DFT results

crystal & case & method & remark & segregation energy relative to the equivalent site in bulk NiSi (negative if bound), most stable site [eV] \\
\hline
Mo on the Si site at the (110) twin boundary in MnP-type NiSi & 1.47 at/nm² of solute & RPBE & not checked against measurements & -1.30 \\